According to rev-vdW-DF2, *CH3CO + *O → *CH2CO + *OH on Ni(111) (remark: the barrier may be too low, as DFT didn't follow the whole path) has a TS C···H distance (bond cleavage) of 1.63 angstrom, a H···O distance in the TS geometry (bond making) of 1.10 angstrom, a rigid-slab imaginary frequency at the first-order saddle point, given as a positive number of 381 cm^-1, a q_ads(TS), net Bader charge of -1.08 e and a ZPE correction to the forward barrier of -0.11 eV.
According to rev-vdW-DF2, the elementary step cyclo[C(CHCH3)CHCHCHCH]* + O* -> cyclo[C(CHCH2)CHCHCHCH]* + OH* on the Rh(211) surface has a TS C···H distance (bond cleavage) of 1.35 angstrom, a H···O distance in the TS geometry (bond making) of 1.38 angstrom, a rigid-slab imaginary frequency at the first-order saddle point, given as a positive number of 1566 cm^-1, a q_ads(TS), net Bader charge of -0.83 e and a ZPE correction to the forward barrier of -0.15 eV.
According to rev-vdW-DF2, *CH3CH2C(O)CHCHCHCH + *O → *CH3CH2C(O)CHCHCCH + *OH on Mo(110) has a TS C···H distance (bond cleavage) of 1.54 angstrom, a H···O distance in the TS geometry (bond making) of 1.29 angstrom, a rigid-slab imaginary frequency at the first-order saddle point, given as a positive number of 1572 cm^-1, a q_ads(TS), net Bader charge of -3.06 e and a ZPE correction to the forward barrier of -0.18 eV.
At the rev-vdW-DF2 level, the reaction CH3CHCHCH2* → CH2CHCHCH2* + H* on Ir(111) shows a TS C···H distance (bond cleavage) of 1.49 angstrom, a rigid-slab imaginary frequency at the first-order saddle point, given as a positive number of 737 cm^-1, a q_ads(TS), net Bader charge of -0.11 e and a ZPE correction to the forward barrier of -0.15 eV.
At the rev-vdW-DF2 level, the TiSi2(131) surface step N(CH3)2(ad) → CH3NCH2(ad) + H(ad) (Strukturbericht C54, Si/Ti-terminated, cell edges a < b < c) shows a TS C···H distance (bond cleavage) of 1.64 angstrom, a rigid-slab imaginary frequency at the first-order saddle point, given as a positive number of 818 cm^-1, a q_ads(TS), net Bader charge of -1.35 e and a ZPE correction to the forward barrier of -0.16 eV.
According to rev-vdW-DF2, the reaction Ru(dmpd)2* → Ru(CH3C(CH)CHC(CH2)CH3)(dmpd)* + H* on Ru(0001) precovered with 7.5 NH per nm² (1.59 nm² cell, dmpd: 2,4-dimethylpentadienyl) (remark: the barrier may be too high, as the path starts above the reactants' lowest state) has a TS C···H distance (bond cleavage) of 1.59 angstrom, a rigid-slab imaginary frequency at the first-order saddle point, given as a positive number of 798 cm^-1, a q_ads(TS), net Bader charge of -0.54 e and a ZPE correction to the forward barrier of -0.26 eV.
According to rev-vdW-DF2, the elementary step Ti(CH3)* → Ti(CH2)* + H* on the Si-terminated (210) surface of TiSi (cell with b < c < a) has a TS C···H distance (bond cleavage) of 1.79 angstrom, a rigid-slab imaginary frequency at the first-order saddle point, given as a positive number of 730 cm^-1, a q_ads(TS), net Bader charge of -0.02 e and a ZPE correction to the forward barrier of -0.17 eV.
At the rev-vdW-DF2 level, CH4(ads) → CH3(ads) + H(ads) on Si-terminated PtSi(011) (axes b < a < c) shows a TS C···H distance (bond cleavage) of 1.38 angstrom, a rigid-slab imaginary frequency at the first-order saddle point, given as a positive number of 1152 cm^-1, a q_ads(TS), net Bader charge of -0.20 e and a ZPE correction to the forward barrier of -0.12 eV.
At the rev-vdW-DF2 level, the reaction Sc(MeCp)* → Sc(cyclo[C(CH2)CHCHCHCH])* + H* on Al/Sc-terminated Al3Sc(111) (remark: the barrier may be too low, as DFT didn't follow the whole path) shows a TS C···H distance (bond cleavage) of 1.75 angstrom, a rigid-slab imaginary frequency at the first-order saddle point, given as a positive number of 907 cm^-1, a q_ads(TS), net Bader charge of 0.30 e and a ZPE correction to the forward barrier of -0.16 eV.
At the rev-vdW-DF2 level, the splitting of surface-bound C6H6 into surface-bound cyclo[CCHCHCHCHCH] and one H adatom on the (0001) face of cobalt shows a TS C···H distance (bond cleavage) of 1.76 angstrom, a rigid-slab imaginary frequency at the first-order saddle point, given as a positive number of 818 cm^-1, a q_ads(TS), net Bader charge of -0.64 e and a ZPE correction to the forward barrier of -0.17 eV.
At the rev-vdW-DF2 level, cyclo[CH2CH2CH2CH2CH2]* + * → cyclo[CH2CH2CH2CH2CH]* + H* over Cu(111) shows a TS C···H distance (bond cleavage) of 1.88 angstrom, a rigid-slab imaginary frequency at the first-order saddle point, given as a positive number of 645 cm^-1, a q_ads(TS), net Bader charge of -0.17 e and a ZPE correction to the forward barrier of -0.17 eV.
According to rev-vdW-DF2, loss of one H atom from adsorbed CH3C(CH2)CH3 to the surface, forming CH3C(CH)CH3* and H*, on Si-terminated TaSi2(10-12) has a TS C···H distance (bond cleavage) of 1.76 angstrom, a rigid-slab imaginary frequency at the first-order saddle point, given as a positive number of 890 cm^-1, a q_ads(TS), net Bader charge of -1.55 e and a ZPE correction to the forward barrier of -0.14 eV.
According to rev-vdW-DF2, cyclo[C(CCH2)CHCHCHCH]* to cyclo[C(CCH2)CCHCHCH]* + H* over Ru/Si-terminated CsCl-type RuSi(110) (remark: the barrier may be too low, as DFT didn't follow the whole path) has a TS C···H distance (bond cleavage) of 1.67 angstrom, a rigid-slab imaginary frequency at the first-order saddle point, given as a positive number of 647 cm^-1, a q_ads(TS), net Bader charge of -1.42 e and a ZPE correction to the forward barrier of -0.16 eV.
At the rev-vdW-DF2 level, CH3CH2CH2N(CH3)CH3(a) → CH3CHCH2N(CH3)CH3(a) + H(a) on NiSi(111)-Ni/Si shows a TS C···H distance (bond cleavage) of 1.67 angstrom, a rigid-slab imaginary frequency at the first-order saddle point, given as a positive number of 665 cm^-1, a q_ads(TS), net Bader charge of -0.39 e and a ZPE correction to the forward barrier of -0.16 eV.
At the rev-vdW-DF2 level, CH3C(a) → CH2C(a) + H(a) on NiAl(110)-Al/Ni shows a TS C···H distance (bond cleavage) of 1.64 angstrom, a rigid-slab imaginary frequency at the first-order saddle point, given as a positive number of 919 cm^-1, a q_ads(TS), net Bader charge of -1.37 e and a ZPE correction to the forward barrier of -0.14 eV.
At the rev-vdW-DF2 level, conversion of the ring species cyclo[CCCH2CHCHCHCHCH]* to cyclo[CCCH2CHCHCCHCH]* with release of H* onto Al/Ir-terminated IrAl(110) shows a TS C···H distance (bond cleavage) of 1.70 angstrom, a rigid-slab imaginary frequency at the first-order saddle point, given as a positive number of 844 cm^-1, a q_ads(TS), net Bader charge of -1.06 e and a ZPE correction to the forward barrier of -0.21 eV.
According to rev-vdW-DF2, the elementary step CH3CH(CH)CH3* → CH3CH(C)CH3* + H* on the Al-terminated (110) surface of γ-TiAl has a TS C···H distance (bond cleavage) of 1.64 angstrom, a rigid-slab imaginary frequency at the first-order saddle point, given as a positive number of 911 cm^-1, a q_ads(TS), net Bader charge of -2.02 e and a ZPE correction to the forward barrier of -0.14 eV.
At the rev-vdW-DF2 level, the reaction Mo((CH3)3CN)* → Mo(CH3C(CH2)(CH3)N)* + H* on Si-terminated Mo3Si(110) (remark: the barrier may be too low, as DFT didn't follow the whole path) shows a TS C···H distance (bond cleavage) of 1.67 angstrom, a rigid-slab imaginary frequency at the first-order saddle point, given as a positive number of 887 cm^-1, a q_ads(TS), net Bader charge of -0.71 e and a ZPE correction to the forward barrier of -0.16 eV.
According to rev-vdW-DF2, the elementary step CHCHCH* → CHCHC* + H* on the Ni-terminated (100) surface of δ-Ni2Si (axes b < a < c) has a TS C···H distance (bond cleavage) of 1.74 angstrom, a rigid-slab imaginary frequency at the first-order saddle point, given as a positive number of 608 cm^-1, a q_ads(TS), net Bader charge of -1.29 e and a ZPE correction to the forward barrier of -0.15 eV.
At the rev-vdW-DF2 level, loss of one H atom from adsorbed CH3CH2CH2 to the surface, forming CH3CH2CH* and H*, on Si-terminated NiSi2(111) shows a TS C···H distance (bond cleavage) of 1.80 angstrom, a rigid-slab imaginary frequency at the first-order saddle point, given as a positive number of 557 cm^-1, a q_ads(TS), net Bader charge of -1.01 e and a ZPE correction to the forward barrier of -0.17 eV.
According to rev-vdW-DF2, the reaction CH3CHCH* → CH2CHCH* + H* on N/Ti-terminated TiN(100) has a TS C···H distance (bond cleavage) of 1.62 angstrom, a rigid-slab imaginary frequency at the first-order saddle point, given as a positive number of 629 cm^-1, a q_ads(TS), net Bader charge of -0.59 e and a ZPE correction to the forward barrier of -0.14 eV.
According to rev-vdW-DF2, the reaction CH3CH2CHC* → CH3CHCHC* + H* on Si-terminated CoSi2(111) has a TS C···H distance (bond cleavage) of 1.77 angstrom, a rigid-slab imaginary frequency at the first-order saddle point, given as a positive number of 595 cm^-1, a q_ads(TS), net Bader charge of -1.19 e and a ZPE correction to the forward barrier of -0.16 eV.
According to rev-vdW-DF2, CH2NH2* → CHNH2* + H* on the Mo/Si-terminated (110) surface of tetragonal MoSi2 has a TS C···H distance (bond cleavage) of 1.59 angstrom, a rigid-slab imaginary frequency at the first-order saddle point, given as a positive number of 904 cm^-1, a q_ads(TS), net Bader charge of -1.09 e and a ZPE correction to the forward barrier of -0.15 eV.
At the rev-vdW-DF2 level, the reaction Co(Me-amd)2* → Co(CH3NC(CH3)NCH2)(Me-amd)* + H* on Co/Si-terminated CoSi(100) precovered with 6.4 Cl per nm² (1.56 nm² cell, Me-amd: N,N'-dimethylacetamidinate) shows a TS C···H distance (bond cleavage) of 1.67 angstrom, a rigid-slab imaginary frequency at the first-order saddle point, given as a positive number of 876 cm^-1, a q_ads(TS), net Bader charge of -0.51 e and a ZPE correction to the forward barrier of -0.19 eV.